Simulation summary

Calculations on a Ga atom (bonded to 4 O at 1.82 to 1.87 Å) in amorphous InGaZnO₄ quenched at 270 K/ps (quenched sample no. 3, free of defects) with HSE06 on r2SCAN geometries (remark: such values missed their lab check; a learned potential made the glass) yield a quadrupole coupling C_Q of ⁷¹Ga of 8.8 MHz.